Computed values

Calculations on CoNiCu2 (Pmmm) with MACE-MPA-0 (machine-learned potential) yield a ΔE_f of 0.12 eV atom⁻¹.